When CrMnTl₂S₄ (space group Fddd, orthorhombic) is calculated with r2SCAN, the TCW is -106 K and the bandwidth of spin-wave excitations is 85 meV.
We ran r2SCAN on Cr₃AlO₆ (space group P3̄m1, trigonal) and found that its TCW is -319 K.